First-principles data

YLiCl4 [C2/m], uniaxially strained by +2% along [010], zero transverse strain | r2SCAN+D3(BJ) | total energy per atom referenced to zero strain: 1.717 meV per atom | σ (uniaxial, tension positive): 1.087 GPa
Ni2PtRu3 [P3m1] | BEEF-vdW | E_f: 0.05 eV per atom
SrHg2Ga2 [I4/mmm] | r2SCAN+rVV10 | E_f: -0.37 eV per atom
Al4P3As [I-42m], +2.4% axial strain in the [001] direction | LDA | total energy per atom referenced to zero strain: 3.117 meV per atom | σ (uniaxial, tension positive): 2.099 GPa
GaNaCs2Br6 [Fm-3m] | r2SCAN+D3(BJ)-ATM | volume per atom: 32.2 A^3/atom
SrPtO3 [Cmcm] | r2SCAN+D3(BJ)-ATM | theoretical electronic band gap: 1.39 eV
Ru2CaS5O [Cm] | r²SCAN | volume per atom: 16.7 A^3/atom
In4TaHf [P4/mmm] | HISS+SOC | theoretical electronic band gap: 0.00 eV